Simulation summary

C28H12F4N4O2S2 (P-1), external pressure of 4 GPa / rVV10 (remark: doubtful: the gap is so narrow that the bands may be inverted) / hole eff. mass (directional harmonic avg.): 0.787 m_0
Na2LiWO3Cl3 (R3) / PBEsol (remark: doubtful) / hole eff. mass (directional harmonic avg.): 1.129 m_0
PAt3 (R-3), biaxially strained by -0.75% in the (0001) plane / rev-vdW-DF2 / hole eff. mass (directional harmonic avg.): 0.660 m_0
2H-MoTe2 (P63/mmc), biaxially strained by +0.75% in the (11-20) plane / r2SCAN+rVV10 / hole eff. mass (directional harmonic avg.): 1.365 m_0 / E_strain: 0.792 meV/atom / ⟨σ∥⟩ (tension positive): 0.646 GPa
Ge2ZrTiO6 (Pm) / r²SCAN / hole eff. mass (directional harmonic avg.): 1.521 m_0
ScGaAl2O6 (P-3m1), in the ScInAl2O6 lattice / r²SCAN (remark: doubtful) / hole eff. mass (directional harmonic avg.): 0.901 m_0
Zn5CdSiO8 (Immm) / PBEsol (remark: doubtful) / hole eff. mass (directional harmonic avg.): 0.795 m_0
Sc3Ga2N5 (I-4m2) / SCAN+rVV10 / hole eff. mass (directional harmonic avg.): 1.070 m_0
Cd3BeS2Te2 (Pm), biaxially strained by +1.5% in the (001) plane / r²SCAN / hole eff. mass (directional harmonic avg.): 0.300 m_0 / E_strain: 3.135 meV/atom / ⟨σ∥⟩ (tension positive): 1.362 GPa
Hf2ZrSiO8 (Cmm2) / mBJ / hole eff. mass (directional harmonic avg.): 2.634 m_0
cinnabar (HgS) / MS0 / hole eff. mass (directional harmonic avg.): 0.972 m_0
B4P3As (Amm2) / r²SCAN / hole eff. mass (directional harmonic avg.): 0.256 m_0 / GH: 164.0 GPa / Young's modulus (Voigt–Reuss–Hill average): 368.5 GPa / ν_VRH: 0.123 / empirical Vickers hardness estimate: 24.77 GPa
RbBrCl2 (R-3m), biaxially strained by +2% in the (0001) plane / LDA (remark: doubtful) / hole eff. mass (directional harmonic avg.): 2.307 m_0
Sr3SnHf2O9 (P4/mmm), at 1.5 GPa / LDA / hole eff. mass (directional harmonic avg.): 1.259 m_0
C4H7I2NS2 (Cc), external pressure of 5 GPa / r2SCAN+D3(BJ) (remark: doubtful) / hole eff. mass (directional harmonic avg.): 2.308 m_0
AgNbWO6 (P-421m) / LDA (remark: doubtful) / hole eff. mass (directional harmonic avg.): 3.269 m_0